antiperovskite Rb3OBr
functional: HSE06 + spin-orbit coupling
undoped Seebeck coefficient with scattering by density of states (900 K): -872 μV/K